Task: estimate the r2SCAN+rVV10 result for polar orthorhombic Hf0.5Zr0.5O2 (space group 29) with a cation-site Sn fraction of 6.25% ((001) layer biaxially strained by -2%, one Hf15Zr15Sn2O64 quasirandom cell, no configurational averaging).
Answer: mean bond length of Sn 2.107 Å

Task: estimate the DFT-PBEsol result for Cu-for-Al substitution at the CSL interface of RuAl(110) and 3C-SiC(111) (Si-terminated) (1.64 nm² of interface per solute atom, surface cell ratio 13:20, relative rotation 16.1°, residual SiC strain 0.8% / -1.3%) (remark: the same calculation in r2SCAN missed its lab check; an idealized interface, with no sites tried inside the SiC; includes a transfer of charge that parted faces wouldn't have).
Answer: Rice-Wang change in the work of separation per solute atom (negative if embrittling) (solute on the SiC fracture surface) 2.11 eV

Q: What does r2SCAN with a full core hole give for the mean spectrum of 8 random O atoms in amorphous InGaZnO_x (In/Ga/Zn molar ratio 1/3/2) (no defects, quench #7, broadening = 1 eV, energy calibrated to expt. ZnO peak) (remark: not checked against measurements; a learned potential made the glass)?
A: The peak cross-section of the O K-edge absorption (1st of 2 peaks) is 1.03 Mb and the peak cross-section of the O K-edge absorption (2nd of 2 peaks) is 0.91 Mb.

Task: estimate the optB86b-vdW result for a parallel bilayer of H-WTe2 sliding from AbA BcB to AbA CaC stacking (sites lettered from the bottom, anions in capitals) (remark: the same calculation in r2SCAN+rVV10 missed its lab check; sensitive to the choice of valence shells).
Answer: width of a shear domain wall (Frenkel-Kontorova model) 3.62 nm

Task: estimate the rev-vdW-DF2 with HSE06 band edges result for Mo on Mg's site in Mg3CdTe4 (P-43m) (an ordered alloy, with the pure elements as reservoirs) (remark: not checked against measurements).
Answer: formation energy with Fermi level in mid gap 4.59 eV and most stable charge with Fermi level in mid gap 1 e

Q: What does HSE06 ΔSCF on r2SCAN+rVV10 geometries give for a V atom (in Cl2HOV; bonded to O and 2 Cl, and to O of the surface) of the adsorbed product of the step O-VCl3* + H2O → O-VCl2(OH)* + HCl (earlier: VCl4 binds at O-H and loses Cl as HCl) on OH-terminated α-cristobalite SiO2(101) bearing 4.9 single Si–OH groups per square nanometer (0.61 nm⁻² coverage) (remark: its lab check passed, but had no case like this; its calibration, in a metal, may not carry over; the product may have lower forms; less sure, as electrons probably drifted into a level that the hole pulls down; about the mean of a spin-split line; less sure for a transition metal in a compound)?
A: The core-level V 2p3/2 binding energy (from the vacuum level of the adsorbate-free surface, calibrated to one measured line) is 522.53 eV.

Q: What does HISS give for a Si dangling bond (backed by three Si, a centre of the Pb family) near the interface of HfO2/SiO2/Si(110) (0.8 Å into the Si from interface 4, the lower (110) face of Si against SiO2, total charge 0, reaction: Si• + H2 → Si-H + H) (remark: one path at one site in one model; the same calculation in HSE06 missed its lab check)?
A: The reaction energy from separated reactants to separated products is 1.11 eV.

Task: estimate the RPBE on r2SCAN+rVV10 geometries result for a shorted capacitor of polar (Pca21) HfO2 (001) between Ti-ended TiN(111) electrodes (8 cation planes thick, rock-salt TiN strained to fit the film, abrupt single-domain model, polarization counted from cubic fluorite, with 1/2 O removed and 1/2 F added for each outermost cation at its top interface, polarized toward the top interface) (remark: the same calculation in HSE06 missed its lab check).
Answer: electron barrier (interface that the polarization points away from) 1.02 eV, electron barrier (interface that the polarization points toward) 0.92 eV, hole barrier (interface that the polarization points away from) 3.53 eV and hole barrier (interface that the polarization points toward) 3.64 eV